At the r²SCAN level, the (10-11) face of Pt2Sn3 in R-3c (11.1 Å thick film) shows a surface energy γ of 1.0 J/m^2.

At the GGA-PBEsol level, the (100) face of SrInP in Pnma (7.4 Å thick film) shows a surface energy γ of 0.8 J/m^2.

According to r²SCAN, HfZr3Ti2N4 in Cm has a V/N of 13 Å³/atom.

According to r²SCAN, RhPtGe in F-43m has an electronic density of states near the Fermi level (within about 0.4 eV) of 0.364 states/eV per atom.

At the HSEsol level, Hf substituting for Ta in TiTa2 in I4/mmm (1 in 18) shows an electronic density of states near the Fermi level (within about 0.4 eV) of 1.215 states/eV per atom.

At the GGA-PBEsol level, Cu_Zn (next to 4 Te) in HgZnSeTe in P-4m2 (1-in-8 replacement) shows a substitution energy of 0.8 eV.

At the LDA level, a (100) film of YNiSiN (~7 Å thick, indexed on the ordered crystal's axes, outermost Ni replaced by Fe) shows a net spin moment of 0.2 μB per atom.

At the BEEF-vdW level, the (010) face of TiVS3 in P21/m (9.7 Å thick film) shows a workfunction of 5.2 eV.

According to HSE, Cu_Ag in Ti2Ag in I4/mmm (1-in-9 replacement) has an electronic density of states near the Fermi level (within about 0.4 eV) of 0.422 states/eV per atom.

According to optB86b-vdW, the (100) face of Cd2HgSe2Te in Imm2 (11.0 Å thick film) has a valence band maximum below the vacuum level of 5.3 eV.

According to GGA-PBEsol, Zr12Si4O31F in Cm (remark: doubtful: the moment doesn't fit the electron count, so bands are partly filled on this k-mesh) has a maximum local spin moment of 0.148 μ_B.

According to r²SCAN, Ca3Au9Sn2 in C2/m has an electronic density of states near the Fermi level (within about 0.4 eV) of 0.351 states/eV per atom.

At the OFR2 level, CaCu3S3 in R-3 shows an electronic density of states near the Fermi level (within about 0.4 eV) of 0.658 states/eV per atom.

At the r²SCAN level, the (110) surface of Ag5Ga4 in I4/mmm (14.0 Å film) shows a workfunction of 4.4 eV.

At the LDA level, Nb_W in a sheet of tungsten difluoride dioxide (25% Nb substitution) shows a net spin magnetization integrated over the cell of 0.938 μ_B and a maximum local spin moment of 0.361 μ_B.

At the r²SCAN level, ordered SrAl0.75In0.25 in Pm (remark: doubtful: the cell and its end members may not have kept one structure) shows a ΔE_mix vs. R-3m SrAl and R-3m SrIn of 8.280 meV atom⁻¹.